DFT results

When Cr incorporated on the Mg sublattice in B1 magnesia (charge +2, spin 1, about C2h symmetry, nucleus: Cr with 6 O at 1.92 to 1.99 Å, part of the defect and with the most spin) is calculated with DFT-HSE06 (remark: not checked against measurements), the eQV_zz/h at the ⁵³Cr nucleus is 33.5 MHz and the EFG asymmetry parameter η is 0.02.

We ran PBEsol on HSE06 geometries on Cr incorporated on the Al sublattice in wurtzite aluminum nitride (space group P63mc) (charge -2, spin 5/2, about C3v symmetry, nucleus: Cr with 4 N at 2.13 to 2.15 Å, part of the defect and with the most spin) (remark: not checked against measurements) and found that its eQV_zz/h at the ⁵³Cr nucleus is 0.86 MHz.

When a pair made of a substitutional In atom and a Cr interstitial defect in c-silicon (charge +1, spin 2, about Cs symmetry, nucleus: Cr with 9 Si at 2.52 to 2.85 Å and 1 In at 2.61 Å, part of the defect and with the most spin) is calculated with DD-PBE0 on HSE06 geometries (remark: not checked against measurements), the eQV_zz/h at the ⁵³Cr nucleus is 11.9 MHz.